DFT results

- Y2Co2In (Immm): r2SCAN cell length a 4.276 angstrom, cell parameter along the b axis 5.704 angstrom, cell parameter along the c axis 8.448 angstrom, calculated density 6.617 g/cm3, ⟨dNN⟩ 2.617 angstrom, average distance from In to its 4 nearest neighbors 2.764 angstrom
- Fe2Gd (No. 216): PBEsol cell length a 7.125 angstrom, calculated density 9.876 g/cm3, ⟨dNN⟩ 2.662 angstrom
- Zr4TiNb3Ge4 (I-42m): r2SCAN cell length a 5.427 angstrom, cell parameter along the c axis 15.10 angstrom, calculated density 7.333 g/cm3, ⟨dNN⟩ 2.754 angstrom
- B2NP (Pmn21), at 6 GPa: r2SCAN cell length a 2.854 angstrom, cell parameter along the b axis 5.029 angstrom, cell parameter along the c axis 4.702 angstrom, calculated density 3.278 g/cm3, ⟨dNN⟩ 1.669 angstrom, shortest N–neighbor distance in the first coordination shell 1.572 angstrom